Compound, System, Functional, Remark, Result
an isolated pair of neutral Ag and Sn atoms, "lowest electronic state found, relative to the separate atoms", scalar-relativistic r2SCAN, not checked against measurements, interaction energy at a separation of 1.4 Å 45.75 eV; interaction energy at a separation of 1.5 Å 28.98 eV; interaction energy at a separation of 1.6 Å 18.17 eV; interaction energy at a separation of 1.8 Å 6.323 eV; interaction energy at a separation of 2 Å 1.233 eV; interaction energy at a separation of 2.2 Å -0.879 eV
an isolated pair of neutral Ni and Cd atoms, "lowest electronic state found, relative to the separate atoms", scalar-relativistic r2SCAN, not checked against measurements, interaction energy at a separation of 0.7 Å 608.4 eV; interaction energy at a separation of 0.8 Å 366.7 eV; interaction energy at a separation of 0.9 Å 230.5 eV; interaction energy at a separation of 1 Å 147.3 eV; interaction energy at a separation of 1.1 Å 94.50 eV; interaction energy at a separation of 1.2 Å 60.39 eV
single gas-phase pair of neutral Al and Sc atoms, "lowest-lying state found, measured from the free-atom dissociation limit", scalar-relativistic r2SCAN, not checked against measurements, interaction energy at a separation of 0.15 Å 9676.8 eV; interaction energy at a separation of 0.2 Å 5545.7 eV; interaction energy at a separation of 0.25 Å 3490.7 eV; interaction energy at a separation of 0.3 Å 2380.2 eV; interaction energy at a separation of 0.35 Å 1696.9 eV; interaction energy at a separation of 0.4 Å 1194.5 eV
single gas-phase pair of neutral Zr and Pt atoms, "lowest-lying state found, measured from the free-atom dissociation limit", scalar-relativistic PBE0, "not checked against measurements; lacks spin-orbit coupling, which matters here", interaction energy at a separation of 1.1 Å 144.6 eV; interaction energy at a separation of 1.2 Å 88.24 eV; interaction energy at a separation of 1.3 Å 53.36 eV; interaction energy at a separation of 1.4 Å 31.32 eV; interaction energy at a separation of 1.5 Å 17.17 eV; interaction energy at a separation of 1.6 Å 8.258 eV
single gas-phase pair of neutral O and Pt atoms, "lowest-lying state found, measured from the free-atom dissociation limit", scalar-relativistic Hartree-Fock, "not checked against measurements; lacks spin-orbit coupling, which matters here", interaction energy at a separation of 0.8 Å 160.5 eV; interaction energy at a separation of 0.9 Å 93.94 eV; interaction energy at a separation of 1 Å 55.36 eV; interaction energy at a separation of 1.1 Å 31.92 eV; interaction energy at a separation of 1.2 Å 17.53 eV; interaction energy at a separation of 1.3 Å 8.915 eV
single gas-phase pair of neutral Ti and Ag atoms, "lowest-lying state found, measured from the free-atom dissociation limit", scalar-relativistic r2SCAN, not checked against measurements, interaction energy at a separation of 0.6 Å 993.0 eV; interaction energy at a separation of 0.7 Å 557.8 eV; interaction energy at a separation of 0.8 Å 325.1 eV
an isolated pair of neutral Si and Y atoms, "lowest electronic state found, relative to the separate atoms", scalar-relativistic ωB97M-V, not checked against measurements, interaction energy at a separation of 0.2 Å 10174.4 eV; interaction energy at a separation of 0.25 Å 6263.1 eV; interaction energy at a separation of 0.3 Å 4078.9 eV; interaction energy at a separation of 0.35 Å 2803.5 eV; interaction energy at a separation of 0.4 Å 2017.9 eV; interaction energy at a separation of 0.45 Å 1492.1 eV
single gas-phase pair of neutral B and Mo atoms, "lowest-lying state found, measured from the free-atom dissociation limit", scalar-relativistic Hartree-Fock, not checked against measurements, interaction energy at a separation of 0.4 Å 870.5 eV; interaction energy at a separation of 0.45 Å 629.8 eV; interaction energy at a separation of 0.5 Å 467.4 eV; interaction energy at a separation of 0.6 Å 272.6 eV; interaction energy at a separation of 0.7 Å 164.1 eV; interaction energy at a separation of 0.8 Å 98.91 eV
an isolated pair of neutral Si and K atoms, "lowest electronic state found, relative to the separate atoms", scalar-relativistic ωB97M-V, not checked against measurements, interaction energy at a separation of 0.45 Å 884.9 eV; interaction energy at a separation of 0.5 Å 658.0 eV; interaction energy at a separation of 0.6 Å 392.4 eV; interaction energy at a separation of 0.7 Å 254.7 eV; interaction energy at a separation of 0.8 Å 175.5 eV; interaction energy at a separation of 0.9 Å 122.4 eV
single gas-phase pair of neutral Rb and Cs atoms, "lowest-lying state found, measured from the free-atom dissociation limit", scalar-relativistic r2SCAN, not checked against measurements, interaction energy at a separation of 3.75 Å -0.109 eV
single gas-phase pair of neutral Ga and Hf atoms, "lowest-lying state found, measured from the free-atom dissociation limit", scalar-relativistic LDA, "not checked against measurements; lacks spin-orbit coupling, which matters here", interaction energy at a separation of 1 Å 163.9 eV; interaction energy at a separation of 1.1 Å 103.1 eV; interaction energy at a separation of 1.2 Å 65.42 eV; interaction energy at a separation of 1.3 Å 41.56 eV; interaction energy at a separation of 1.4 Å 26.38 eV; interaction energy at a separation of 1.5 Å 16.60 eV
single gas-phase pair of neutral W and Pb atoms, "lowest-lying state found, measured from the free-atom dissociation limit", scalar-relativistic ωB97M-V, "not checked against measurements; lacks spin-orbit coupling, which matters here", interaction energy at a separation of 2 Å 3.733 eV; interaction energy at a separation of 2.2 Å 0.274 eV; interaction energy at a separation of 2.4 Å -1.310 eV; interaction energy at a separation of 2.6 Å -1.827 eV
single gas-phase pair of neutral P and W atoms, "lowest-lying state found, measured from the free-atom dissociation limit", scalar-relativistic PBE0, "not checked against measurements; lacks spin-orbit coupling, which matters here", interaction energy at a separation of 0.9 Å 192.9 eV; interaction energy at a separation of 1 Å 121.0 eV; interaction energy at a separation of 1.1 Å 76.65 eV; interaction energy at a separation of 1.2 Å 48.92 eV; interaction energy at a separation of 1.3 Å 30.52 eV; interaction energy at a separation of 1.4 Å 18.33 eV
single gas-phase pair of neutral F and Ti atoms, "lowest-lying state found, measured from the free-atom dissociation limit", scalar-relativistic PBE0, not checked against measurements, interaction energy at a separation of 0.4 Å 880.9 eV; interaction energy at a separation of 0.45 Å 645.4 eV; interaction energy at a separation of 0.5 Å 469.6 eV; interaction energy at a separation of 0.6 Å 247.7 eV; interaction energy at a separation of 0.7 Å 135.7 eV; interaction energy at a separation of 0.8 Å 77.63 eV
single gas-phase pair of neutral Ti and Ga atoms, "lowest-lying state found, measured from the free-atom dissociation limit", scalar-relativistic r2SCAN, not checked against measurements, interaction energy at a separation of 0.25 Å 7472.4 eV; interaction energy at a separation of 0.3 Å 4833.5 eV; interaction energy at a separation of 0.35 Å 3306.6 eV; interaction energy at a separation of 0.4 Å 2363.4 eV; interaction energy at a separation of 0.45 Å 1673.5 eV; interaction energy at a separation of 0.5 Å 1182.1 eV
single gas-phase pair of neutral V and Zn atoms, "lowest-lying state found, measured from the free-atom dissociation limit", scalar-relativistic LDA, not checked against measurements, interaction energy at a separation of 1.2 Å 33.88 eV; interaction energy at a separation of 1.3 Å 21.79 eV; interaction energy at a separation of 1.4 Å 14.10 eV; interaction energy at a separation of 1.5 Å 9.097 eV; interaction energy at a separation of 1.6 Å 5.773 eV; interaction energy at a separation of 1.8 Å 2.010 eV
an isolated pair of neutral Cd and Cs atoms, "lowest electronic state found, relative to the separate atoms", scalar-relativistic LDA, not checked against measurements, interaction energy at a separation of 0.8 Å 733.4 eV; interaction energy at a separation of 0.9 Å 465.2 eV; interaction energy at a separation of 1 Å 294.7 eV; interaction energy at a separation of 1.1 Å 189.1 eV; interaction energy at a separation of 1.2 Å 124.0 eV; interaction energy at a separation of 1.3 Å 83.10 eV
an isolated pair of neutral Zr and Pb atoms, "lowest electronic state found, relative to the separate atoms", scalar-relativistic MP2, "not checked against measurements; lacks spin-orbit coupling, which matters here", interaction energy at a separation of 2 Å 3.623 eV; interaction energy at a separation of 2.2 Å -0.201 eV; interaction energy at a separation of 2.4 Å -1.035 eV
an isolated pair of neutral In and Sb atoms, "lowest electronic state found, relative to the separate atoms", scalar-relativistic PBE0, not checked against measurements, interaction energy at a separation of 0.35 Å 9271.5 eV; interaction energy at a separation of 0.4 Å 6451.6 eV; interaction energy at a separation of 0.45 Å 4690.7 eV; interaction energy at a separation of 0.5 Å 3490.7 eV; interaction energy at a separation of 0.6 Å 1983.7 eV; interaction energy at a separation of 0.7 Å 1152.2 eV
single gas-phase pair of neutral Mg and Sc atoms, "lowest-lying state found, measured from the free-atom dissociation limit", scalar-relativistic PBE0, not checked against measurements, interaction energy at a separation of 2.8 Å 0.131 eV
single gas-phase pair of neutral Li and Kr atoms, "lowest-lying state found, measured from the free-atom dissociation limit", scalar-relativistic r2SCAN, not checked against measurements, interaction energy at a separation of 0.35 Å 677.5 eV; interaction energy at a separation of 0.4 Å 500.9 eV; interaction energy at a separation of 0.45 Å 373.6 eV; interaction energy at a separation of 0.5 Å 280.9 eV; interaction energy at a separation of 0.6 Å 165.4 eV; interaction energy at a separation of 0.7 Å 104.1 eV
an isolated pair of neutral Se and Pb atoms, "lowest electronic state found, relative to the separate atoms", scalar-relativistic LDA, not checked against measurements, interaction energy at a separation of 0.8 Å 622.5 eV; interaction energy at a separation of 0.9 Å 381.2 eV; interaction energy at a separation of 1 Å 236.1 eV
single gas-phase pair of neutral Pd and Ag atoms, "lowest-lying state found, measured from the free-atom dissociation limit", scalar-relativistic ωB97M-V, not checked against measurements, interaction energy at a separation of 2.4 Å -0.775 eV
single gas-phase pair of neutral Ca and Re atoms, "lowest-lying state found, measured from the free-atom dissociation limit", scalar-relativistic ωB97M-V, "not checked against measurements; lacks spin-orbit coupling, which matters here", interaction energy at a separation of 1 Å 140.6 eV; interaction energy at a separation of 1.1 Å 89.00 eV; interaction energy at a separation of 1.2 Å 57.22 eV; interaction energy at a separation of 1.3 Å 36.55 eV; interaction energy at a separation of 1.4 Å 23.13 eV; interaction energy at a separation of 1.5 Å 14.62 eV